A C atom (bonded to 2 H, O and C) of intact adsorbed BuOH on dried amorphous SiO2, with strained, exposed Si and 1.4 free OH per nm² (coverage 0.69 per nm²) was studied in r2SCAN+rVV10 (remark: one small patch, and a learned potential made the glass; the surface is metastable, as it has a lower form), where its interatomic distance between bonded C and H atoms equals 1.09 Å, its interatomic distance between bonded C and O atoms equals 1.49 Å, its bond distance R(C–C) equals 1.51 Å and its height h above the top non-H atom of the adsorbate-free slab equals 0.9 Å.